Calculated properties

Q: What does r2SCAN+rVV10 give for RbNa3Ca4Br12 (Im-3)?
A: The mean Bader charge (Rb) is 0.88 e, the mean Bader charge (Na) is 0.89 e, the mean Bader charge (Ca) is 1.56 e and the mean Bader charge (Br) is -0.82 e.